Computed values

1. Zn6Ga5Al (space group C2/m): DFT (r2SCAN) (remark: metallic, and in good metals electrons carry most of the heat) bulk/shear modulus ratio 3.06, speed of sound (longitudinal) 4.01 km/s, transverse elastic wave velocity v_t 1.91 km/s, mean sound speed 2.15 km/s, Debye characteristic temperature 254 K, amorphous limit of the lattice thermal conductivity 0.69 W/mK
2. Na2Hf2ZrS6 (space group C2/m): DFT (r2SCAN) real dielectric function ε_1(633 nm) 3.9, imaginary part of the dielectric constant at a wavelength of 633 nm 0.38
3. Nb6PtGa (space group Pm-3): DFT (r2SCAN) elastic constant C11 342 GPa, elastic constant C12 121 GPa, elastic constant C44 65.9 GPa
4. Ir2InB2 (space group Fddd): DFT (r2SCAN) formation enthalpy -0.22 eV atom⁻¹